Calculated properties

compound, space group, case, theory, computed band gap [eV], expt.
C, Fd-3m, -2.4% biaxial strain in the (110) plane, GLLB-SC, 4.92, "unstrained C (diamond, Fd-3m): band gap = 5.5 eV (300 K)"
rhombohedral In2 N1 P1, R3m, -, hybrid DFT (HSE06), 0.00, -